- O$_{8}$Pb$_{2}$Ti$_{3}$ in C2/m: HSE06 average bond length from Pb to its 3 closest atoms 2.282 Å